Calculated properties

DFT (PBEsol) predicts that a N_i× center in Ni7Ta (space group #187) (tantalum-rich, 24 atoms/cell) has a formation energy E_f of 0.22 eV.

DFT (PBEsol) predicts that Al5NbTi2 (space group #139) has a softest optical mode frequency at q = 0 (negative if unstable) of 154.8 1/cm.

DFT-LDA gives a V_S× center (site 2 of 4) in S4Te2Zr3 (space group #156) (vs. pure elements, 36 atoms/cell) (remark: doubtful: it includes the strain energy of another functional's geometry) a formation energy E_f of 4.55 eV.

hybrid DFT (HSE06) gives Zr substituting for Gd in Gd2Sn2O7 (space group Fd-3m) (1 in 8) (remark: doubtful) a cell spin magnetic moment of 48.5 Bohr magnetons and a maximum spin magnetic moment on a single atom of 6.844 Bohr magnetons.

DFT-LDA predicts that a Br_S center (site 3 of 4) in PbS4Sn3 (space group #6) (1-in-16 replacement) (remark: doubtful: it includes the strain energy of another functional's geometry) has a substitution energy of 0.14 eV.

DFT (PBEsol) gives a Cd_Cu center (next to 1 Co, 1 Cu and 6 Sn) in Au2CoCu3Sn6 (space group #156) (1-in-9 replacement) a density of states within about 0.4 eV of the Fermi energy of 0.440 states/eV per atom.

SCAN+rVV10 predicts that a freestanding sheet of GeSSe (space group #14) (N = 2 layers) has a theoretical band gap of 2.36 eV.

GAM predicts that the (100) surface of Se4Sr5Te (space group #87) (thickness t = 19.9 Å) has a theoretical smallest direct gap of 2.121 eV.